## AgZn2BO4 [I-42m], (100) surface, 11.8 Å film
DFT-LDA results
remark: doubtful: it includes the strain energy of another functional's geometry
surface formation energy: 1.8 J/m^2

## monoclinic ordered In₀.₈₇₅Al₀.₁₂₅P₀.₈₇₅As₀.₁₂₅ [Pm]
DFT (r2SCAN) results
lattice parameter a: 7.195 Å
unit cell dimension b: 4.154 Å
lattice constant c: 13.79 Å

## tetragonal Au₂Nb₅ [I4/mmm]
DFT (r2SCAN) results
N(E) within ~0.4 eV of EF: 0.876 states/eV per atom

## triclinic Ni₄P₄Ti₅ [P1̄], Ni-site Co, 1 out of 8
DFT (PBEsol) results
remark: doubtful: it relaxed to a cell whose proportions differ from the given one's by over 8%
N(E) within ~0.4 eV of EF: 0.697 states/eV per atom

## tetragonal HfNbO₄ [P4̄2₁m], O-site F (next to 2 Hf and 1 Nb), 1 out of 16
DFT (r2SCAN) results
N(E) within ~0.4 eV of EF: 0.479 states/eV per atom

## hexagonal As₂CuY₂ [P6₃/mmc]
DFT-LDA results
remark: doubtful: it includes the strain energy of another functional's geometry
heat of formation: -1.3 eV/atom

## Ga2AlP3 [Pm], neutral Al vacancy (site 1 of 2), 24-atom cell
DFT (PBEsol) results
remark: doubtful
total spin moment per cell: 0.000 μ_B
highest spin moment of any atom: 0.000 μ_B

## rock salt ScSe [Fm3̄m], Sc-site Ta, 1 out of 16
DFT (PBEsol) results
remark: doubtful
substitutional energy: 3.4 eV

## La₃Pd, (100)-oriented film, ca. 7 Å thick, outermost lanthanum exchanged for yttrium
BEEF-vdW results
work function: 3.2 eV

## scheelite-type BaO₄W [I4₁/a], W-site Cd, 1 out of 8
hybrid DFT (HSE06) results
theoretical E_LUMO − E_HOMO: 3.104 eV
total spin moment per cell: 4 μ_B
highest spin moment of any atom: 0.872 μ_B

## rhombohedral BaClNSr [R3m], (112̄0) facet, 11.8-Å-thick slab
HSE12s results
theoretical Eg^dir: 1.635 eV

## Ti4Pd2SiGe3 [Amm2]
r2SCAN+SOC results
cell volume per atom: 15 Å³ per atom

## hexagonal AgBa₂LiP₂ [P6̄m2], (112̄0) facet, 8.9-Å-thick slab
r2SCAN+D3(BJ)-ATM+SOC results
conduction band minimum below the vacuum level: 2.2 eV

## cubic PuRh₃ [Pm3̄m], (111) facet, 4.5-Å-thick slab
DFT (PBEsol) results
work function: 4.0 eV

## RbMgIrCl6 [P312]
DFT (PBEsol) results
remark: without LO-TO splitting
top zone-centre optical mode: 329 1/cm

## TaNb2WP4 [Pmm2]
GAM results
N(E) within ~0.4 eV of EF: 0.335 states/eV per atom